First-principles data

According to TASK, near-interfacial V_O defect with one N atom added, a-SiO₂ on a-InGaZnO₄ (5.6 Å into the amorphous SiO2 from interface 1) (remark: one site in one model; one charge is only metastable; the passivant doesn't stay bonded at the defect; includes a wider rearrangement of the stack; an unsure charge correction; the same calculation in HSE06 missed its lab check) has an Et − Ev (+4/+3), a-InGaZnO₄ of -0.77 eV.